Calculated properties

[r2SCAN+rVV10] Cs3BiF [P21/c]: formation energy = -1.44 eV per atom
[r2SCAN+rVV10] CaSb2 (calcium diantimonide) [Pnma]: formation energy = -0.73 eV per atom
[DFT (r2SCAN)] OsRuNd2P2O2 [P-4m2]: formation energy = -2.10 eV per atom
[r2SCAN+U+rVV10] NiNaCl4 [P-1]: formation energy = -1.08 eV per atom
[r2SCAN+U] Fe2YO4 [P-1]: formation energy = -2.42 eV per atom
[DFT (r2SCAN)] L21 InCu2Y: formation energy = -0.36 eV per atom
[DFT (r2SCAN)] NiCe [Cmcm]: formation energy = -0.26 eV per atom [experimental value: formation enthalpy = -60.6 kJ/mol, or -0.314 eV/atom (CrB type)]
[DFT (r2SCAN)] ScMg2S3 [P-3m1]: formation energy = -1.76 eV per atom
[DFT (r2SCAN)] Ba8AuZn2 [C2/m]: formation energy = -0.18 eV per atom
[r2SCAN+U] MoCr2SiO6 [P1]: formation energy = -2.27 eV per atom
[DFT (r2SCAN)] Sr2CuIn [Amm2]: formation energy = -0.24 eV per atom
[r2SCAN+rVV10] NiTlSbS3 [P2_1/m]: formation energy = -0.35 eV per atom
[r2SCAN+rVV10] Al2MnTe4 [I-42m]: formation energy = -0.54 eV per atom
[DFT (r2SCAN)] NbHfO4 [Cmmm]: formation energy = -3.20 eV per atom
[DFT (r2SCAN)] Y4Ir3Ga [Pmm2]: formation energy = -0.82 eV per atom
[DFT (r2SCAN)] In2MgAs2 [P6_3/mmc]: formation energy = -0.41 eV per atom